Simulation summary

Compound, Space group, System, Functional, Remark, Result
t-zirconium oxide, -, Mg_Zr center, hybrid DFT (HSE06), a further charge may be stable, most positive stable charge 0.00 e
monoclinic HfO2, P21/c, "Ba on Hf's site next to W on Hf's site, charge -1, spin 1/2, about C1 symmetry, nucleus: Hf with 7 O at 2.04 to 2.30 Å, 3.4 Å from the atom with the most spin", hybrid DFT (HSE06), -, N↑ − N↓ in the atom's Voronoi cell 0.005 electrons; atomic s spin population ρs (PAW sphere) 0.001 electrons; integrated p spin density inside the atomic PAW sphere 0.001 electrons; d-orbital spin population in the atom's PAW sphere 0.004 electrons
sapphire (aluminium oxide), -, "Cl_O-Cl_O complex, charge +1, spin 1/2, about C1 symmetry, nucleus: Al with 6 O at 1.93 to 2.01 Å, 2.63 Å from the atom with the most spin", DD-PBE0 on HSE06 geometries, this charge is never the stable one, ²⁷Al quadrupolar coupling constant -4.06 MHz; N↑ − N↓ in the atom's Voronoi cell 0.155 electrons
4H-silicon carbide, -, "S_C-V_C complex, on the hexagonal site of C and the hexagonal site of C, net spin 1 μB at charge +1 and 0 μB at charge 0", DFT (r2SCAN), this method missed its lab check, E(+/0) - E_VBM 1.29 eV; E_CBM - E(+/0) 1.32 eV